First-principles data

1. the aqueous equilibrium NH4⁺ ⇌ NH3 + H⁺: r²SCAN-D4/SMD//B3LYP-D4 with no outer waters and a literature proton hydration energy (remark: the same calculation in ωB97M-V/SMD missed its lab check; the method's mean absolute error on like measurements is 3.4 log units) negative base-10 logarithm of the acid dissociation constant at 25 °C 8.3